Simulation summary

| compound | space group | system | method | remark | formation energy E$_f$ [eV] |
|---|---|---|---|---|---|
| tetragonal Ni$_2$Rh$_2$AsP | P4mm | Rh$_{As}^{0}$ defect, relative to the pure elements, supercell of 24 atoms | hybrid DFT (HSE06) | doubtful: it includes the strain energy of another functional's geometry | 3.94 |
| tetragonal Pt$_4$Zr$_3$Sb$_4$ | I$\bar{4}$2m | Zr$_{Sb}^{0}$ defect (4-fold site), relative to the pure elements, supercell of 33 atoms | MACE-MPA-0 (machine-learned potential) | - | 1.25 |
| monoclinic Al$_2$GaP$_2$Sb | Cm | Ga$_{i}^{0}$ defect, relative to the pure elements, supercell of 54 atoms | r2SCAN+D3(BJ) | doubtful | 3.02 |
| tetragonal RhIr$_2$ | P4/mmm | Ir$_{Rh}^{0}$ defect, 54-atom simulation cell, Ir-rich chemical potentials | DFT (r2SCAN) | - | -0.07 |
| Al3PAs2 | I-4m2 | neutral Al vacancy (next to 4 As), 30-atom cell, from the pure elements | hybrid DFT (HSE06) | doubtful: it includes the strain energy of another functional's geometry | 4.84 |
| hexagonal SnGa$_5$Sr$_3$Ba$_2$ | P$\bar{6}$m2 | Ba$_{i}^{0}$ defect, relative to the pure elements, supercell of 33 atoms | DFT (r2SCAN) | doubtful | 3.35 |
| Mo2Ru3Si3Ge2 | P2/m | neutral Ru vacancy (next to 2 Ge, 2 Mo, 4 Ru and 6 Si), 30-atom cell, from the pure elements | DFT (r2SCAN) | - | 1.73 |
| tetragonal Ga$_2$PdPtCa | I$\bar{4}$m2 | V$_{Ca}^{0}$ defect, relative to the pure elements, supercell of 25 atoms | hybrid DFT (HSE06) | doubtful: it includes the strain energy of another functional's geometry | 2.90 |
| monoclinic PtSr$_2$I | P2$_1$/m | V$_{I}^{0}$ defect, relative to the pure elements, supercell of 32 atoms | DFT (LDA) | doubtful: it includes the strain energy of another functional's geometry | 4.39 |
| monoclinic Al$_3$Ni$_7$ | C2/m | V$_{Al}^{0}$ defect (next to 2 Al and 10 Ni), 30-atom simulation cell, Ni-rich chemical potentials | DFT (r2SCAN) | - | 1.75 |
| trigonal Zn$_8$RuMg$_3$ | P3m1 | V$_{Zn}^{0}$ defect (site 1 of 4), relative to the pure elements, supercell of 36 atoms | PET-OMAD-S (machine-learned potential) | - | 0.85 |
| rhombohedral Cu$_2$Pt$_7$Ba$_3$ | R$\bar{3}$m | V$_{Pt}^{0}$ defect (7-fold site), relative to the pure elements, supercell of 36 atoms | hybrid DFT (HSE06) | doubtful: it includes the strain energy of another functional's geometry | 1.78 |